Q: What does r²SCAN give for NiV2Ge2 (space group C2/m)?
A: The mean distance between the V site and its first-shell neighbors is 2.675 Å.